Simulation summary

1. the gas-phase ion-pair formation e⁻ + AlH(NiPr2) → AlH⁻ + NiPr2⁺ (rearranged) + e⁻: CCSD(T)//ωB97X-D3(BJ) (remark: not checked against measurements) thermochemical threshold energy at 0 K 6.90 eV
2. HF(ads) on F-precovered Rh(111) with an F areal density of 11.9 × 10^14 cm⁻², 1.01 nm² cell: optB88-vdW//rev-vdW-DF2 (remark: the same calculation in rev-vdW-DF2 missed its lab check on clean surfaces; an adsorbed state may be short-lived; it binds differently on the clean surface) change in adsorption energy from the clean surface (positive if weaker) -0.45 eV
3. Nb4N3 (I4/mmm), interstitial O, most stable site, O taken from H2O with release of H2: RPBE on rescaled r2SCAN geometries (remark: not checked against measurements; the lowest interstitial has a host atom off its site, which may take a high barrier to reach; in the undisturbed crystal it would dissolve less, bind to vacancies more strongly and perhaps move faster) solution energy (without zero-point energy) 0.37 eV, solution energy (with zero-point energy from r2SCAN) 0.15 eV
4. anatase TiO2 (I41/amd), Zn on Ti's site, net spin 2 μB at charge +2 and 1 μB at charge +1: HISS (remark: the same atoms are lower as another defect; the host also self-traps holes; such values missed their lab check) vertical photoionization energy (hole release from charge +2) 2.79 eV
5. H_i defect in amorphous In-Ga-Mg oxide, cation ratio In:Ga:Mg = 1:1:1, mean over samples: DD-PBE0 + transition-state theory with r2SCAN prefactors (remark: a learned potential made the glass; the activation energy is too high, to judge by measurements on In-Ga-Zn oxides) activation energy of the defect's diffusivity (charge +1, 100 to 400 °C) 1.42 eV
6. 4H-silicon carbide, N-N pair (N_C–N_i), on the quasi-cubic site of C, net spin 1 μB at charge +1 and 0 μB at charge 0, in a metastable form at charge 0: HISS (remark: it has rearranged away from the named sites) mass-weighted displacement ΔQ between the charge states (+1/0) 2.68 amu^½ Å, largest displacement of an atom between the charge states (+1/0) 0.40 Å
7. otherwise hydrogen-terminated Si(110) surface, reaction SnH4(g) → SnH3* + H* (dissociative adsorption) at two top atoms that face each other across a trough (bare Si and bare Si), 1.25 nm² cell: r2SCAN+rVV10 (remark: not checked against measurements) adsorption energy before reaction (negative if bound) -0.22 eV, reaction energy (from the separated reactants to the product) -2.70 eV
8. water-induced Si–C bond rupture in a low-κ organosilicate modeled as a Si(CH3)(OH)2-CH3 cluster in aqueous solution, 3 further explicit waters, in pure water, dissociative path: PBE0-D3(BJ)/SMD//B3LYP-D4 (remark: this method missed its lab check; the change with temperature is unreliable) log10 of the Eyring rate per bond in s⁻¹ (80 °C, in pure water) -16.6, log10 of the Eyring rate per bond in s⁻¹ (160 °C, in pure water) -12.8